First-principles data

KNa2As (Fm-3m, No. 225) by B3PW91 -> calculated bandgap energy 1.82 eV
Pb2Ag2SeTeF2 (P4mm, No. 99) by optB88-vdW -> calculated bandgap energy 0.97 eV
zinc blende InP (F-43m, No. 216), +2% biaxial strain in the (110) plane, other dimensions held by HSE06 hybrid DFT -> calculated bandgap energy 1.04 eV; vs measured: unstrained InP (F-43m): band gap 1.35 eV (300 K)
BeZn3Te4 (P-43m, No. 215), +1.5% biaxial strain in the (111) plane, other dimensions held by TASK -> calculated bandgap energy 2.77 eV
chalcopyrite CdGeP2 (I-42d), -0.5% uniaxial strain along [001] by DD-RSH-CAM -> calculated bandgap energy 1.65 eV; vs measured: unstrained CdGeP2 (chalcopyrite, I-42d): band gap 1.8 eV (298 K)
zinc blende SiGe, +1.2% shear strain between [001] and [110] by r2SCANh -> calculated bandgap energy 1.15 eV; vs measured: Si0.5Ge0.5 (alloy, amorphous): optical gap 1.43 eV (film, hydrogenated a-Si,Ge:H, about 50 at.% Ge, magnetron sputtered, Tauc plot)
Ca2Au (Cmce, No. 64) by HSE06 hybrid DFT -> calculated bandgap energy 0.00 eV
MoPt2 (Immm, No. 71), +1.6% biaxial strain in the (100) plane, other dimensions held by HSE06 hybrid DFT -> calculated bandgap energy 0.00 eV
AuCuInGaTeSe3 (P1) by HSE06 hybrid DFT (remark: doubtful: this method may have relaxed the cell to another structure than the given one) -> calculated bandgap energy 0.82 eV
CsKPb2O3 (C2, No. 5) by GW (G0W0@r2SCAN) -> calculated bandgap energy 2.79 eV
Rb2NaCaF6 (Fm-3m, No. 225), at 12 GPa by HSE06 hybrid DFT (remark: doubtful: a missing or small moment may come from starting with too little spin, or none) -> calculated bandgap energy 0.00 eV
CaMg2S3 (Immm, No. 71) by HSEsol -> calculated bandgap energy 3.99 eV